First-principles data

linear response in r²SCAN predicts that ZrRhSn (space group F-43m) has a total EPC strength of 1.13.
Boltzmann equation in r²SCAN+U gives B₂O₆V₃ (space group Pnnm, #58) (temperature: 300) (remark: without scattering by spins) a r2SCAN+U direction-averaged lattice thermal conductivity κ_L at 300 K of 16.9 W/(m·K), a r2SCAN+U BTE phonon thermal conductivity κ_ph in the direction of poorest heat conduction at 300 K of 15.14 W/(m·K) and a lattice thermal conductivity anisotropy κ_max/κ_min at 300 K (r2SCAN+U, BTE) of 1.24.
a model fitted to full electron-phonon transport (PBEsol, on bands fitted to HSE06's) gives AlCuS₂ (space group Pna2₁, #33) a peak directionally averaged thermoelectric power factor for electrons, predicted by a model fit to full matrix elements of 9.1 μW/(cm K²).
AMSET without the carriers' screening of phonons (r²SCAN's bands fitted to HSE06's, with spin-orbit coupling) predicts that BiISr₂ (space group Fd-3m, #227) (temperature: 900, bands: hse06, carriers: electrons, doping: 19) has a Seebeck coefficient calculated with AMSET at 900 K and an electron concentration of 10¹⁹ cm⁻³ of -392 μV/K, an AMSET power factor at 900 K and optimal electron doping of 12.1 μW/(cm K²), a (S²σ)_max along the best-performing axis (n-type, T = 900 K, AMSET) of 12.1 μW/(cm K²), a thermoelectric power factor (PF) anisotropy ratio, best/worst axis, with electron doping optimised for the best axis (AMSET, T = 900 K) of 1.0 and a maximum figure of merit zT under electron doping at 900 K using an assumed lattice thermal conductivity of 0.58.